| Crystal | Space group | Functional | Result |
|---|---|---|---|
| AcBr2HO | P21/m | r2SCAN+rVV10 | mh* (∥ b) 1.3 m_0; [101] hole mass 1.4 m_0; effective mass of holes in a direction inclined at 20° to [10−1] 2.6 m_0 |
| Rb2MnNp2S6 | C2/m | r2SCAN+rVV10 | mh* (∥ b) 19 m_0; hole eff. mass (a direction) 30 m_0 |
| MnNi2O24P6V3 | P1 | r2SCAN+U | hole mass 14° off the c-axis 7.3 m_0; effective mass of holes in a direction inclined at 18° to [10−1] 30 m_0 |
| bismuth magnesium titanate | P4mm | r2SCAN | effective hole mass parallel to the ab plane 0.53 m_0; mh* along c 3.9 m_0 |
| Br8CdCs3Tl3 | R-3m | r2SCAN+rVV10 | effective hole mass parallel to the ab plane 2.2 m_0; mh* along c 1.2 m_0 |
| CrF6InSb | P1 | r2SCAN+U+rVV10 | effective mass of holes in a direction inclined at 17° to [101] 1.8 m_0; effective mass of holes in a direction inclined at 16° to [11−1] 4.1 m_0; hole effective mass at 19° from the normal to the ac plane 12 m_0 |
| C6H15N3O7 | P21 | r2SCAN+rVV10 | mh* (∥ b) 24 m_0 |
| Ac3NpRb3S8 | R-3m | r2SCAN+rVV10 | effective hole mass parallel to the ab plane 1.5 m_0; mh* along c 13 m_0 |
| RbBiTeSe | R3m | r2SCAN+rVV10 | effective hole mass parallel to the ab plane 1.0 m_0; mh* along c 3.9 m_0 |
| Fe3O16P2 | P-1 | r2SCAN+U+rVV10 | hole eff. mass (a direction) 11 m_0 |
| Np4PuS10 | I4/m | r2SCAN | effective hole mass parallel to the ab plane 1.9 m_0; mh* along c 0.74 m_0 |
| C10H10N5O6V | P-1 | r2SCAN+rVV10 | hole effective mass at 20° from the normal to the ac plane 3.0 m_0; effective hole mass along a direction 23° from the a axis 8.5 m_0; effective mass of holes in a direction inclined at 16° to [1−11] 20 m_0 |
| CsH2Rb | P4/mmm | r2SCAN+rVV10 | effective hole mass parallel to the ab plane 0.68 m_0; mh* along c 1.3 m_0 |
| K3NaP2O7 | C2221 | r2SCAN | mh* along c 17 m_0; hole eff. mass (a direction) 31 m_0; mh* (∥ b) 42 m_0 |
| Cs2H2O4Si | P-1 | r2SCAN | effective mass of holes in a direction inclined at 6° to [10−1] 4.2 m_0; effective mass of holes in a direction inclined at 8° to [1−11] 22 m_0; effective mass of holes in a direction inclined at 19° to [110] 49 m_0 |
| AgNbO8P2 | C2/m | r2SCAN | hole mass 2° off the ab-plane normal 4.9 m_0; effective hole mass along a direction 2° from the a axis 10 m_0; mh* (∥ b) 20 m_0 |
| C6H8CdN10O2 | Fdd2 | r2SCAN+rVV10 | hole eff. mass (a direction) 14 m_0; mh* (∥ b) 24 m_0; mh* along c 32 m_0 |
| Cl8KTlZn2 | C2/m | r2SCAN+rVV10 | mh* (∥ b) 4.0 m_0; effective hole mass along a direction tilted 2° from the normal to the b–c plane 9.9 m_0; hole mass 2° off the c-axis 16 m_0 |
| CaSe6Sn5 | C2/m | r2SCAN+rVV10 | effective mass of holes in a direction inclined at 10° to [10−1] 0.12 m_0; effective mass of holes in a direction inclined at 10° to [101] 0.15 m_0; mh* (∥ b) 0.31 m_0 |
| Cl2CsIn | C2/m | r2SCAN+rVV10 | mh* (∥ b) 0.76 m_0; hole mass 7° off the c-axis 1.4 m_0; effective hole mass along a direction tilted 7° from the normal to the b–c plane 6.5 m_0 |
| Br8Ga2InPa | P2/m | r2SCAN+rVV10 | hole mass 6° off the c-axis 1.5 m_0; mh* (∥ b) 2.0 m_0; effective hole mass along a direction tilted 6° from the normal to the b–c plane 2.5 m_0 |
| Cs2I6Pd | I4/mmm | r2SCAN+rVV10 | effective hole mass parallel to the ab plane 1.1 m_0; mh* along c 1.5 m_0 |
| C9H14Br2O2 | P-1 | r2SCAN+rVV10 | hole mass 9° off the ab-plane normal 8.9 m_0; hole effective mass at 20° from the normal to the ac plane 18 m_0; effective hole mass along a direction 15° from the a axis 39 m_0 |
| Ca6VO8 | I4/mmm | r2SCAN+U | effective hole mass parallel to the ab plane 5.4 m_0; mh* along c 2.8 m_0 |
| BeH6Li4 | Cc | r2SCAN | mh* (∥ b) 1.2 m_0; effective hole mass along a direction 6° from the a axis 2.2 m_0; hole mass 6° off the ab-plane normal 5.3 m_0 |
| NpS4ScTl2 | P2/m | r2SCAN+rVV10 | mh* (∥ b) 0.22 m_0; [101] hole mass 3.3 m_0 |
| HgMnAl4Se8 | P-4 | r2SCAN+rVV10 | effective hole mass parallel to the ab plane 3.1 m_0; mh* along c 2.0 m_0 |
| Cl8Fe2Ti | C2/m | r2SCAN+U+rVV10 | mh* (∥ b) 8.8 m_0; mh* along c 9.7 m_0 |
| CaNaNbO4 | Cmcm | r2SCAN | hole eff. mass (a direction) 0.95 m_0; mh* along c 3.3 m_0; mh* (∥ b) 9.5 m_0 |
| LaAgMgTe3 | P21/m | r2SCAN+rVV10 | mh* (∥ b) 0.34 m_0; effective hole mass along a direction tilted 3° from the normal to the b–c plane 0.99 m_0; hole mass 3° off the c-axis 1.4 m_0 |
| K4O(NO2)2 | Ccce | r2SCAN | mh* along c 1.3 m_0; hole eff. mass (a direction) 1.3 m_0 |
| ClInS | P21/c | r2SCAN+rVV10 | effective hole mass along a direction 4° from the a axis 1.1 m_0; mh* (∥ b) 8.8 m_0; hole mass 4° off the ab-plane normal 9.1 m_0 |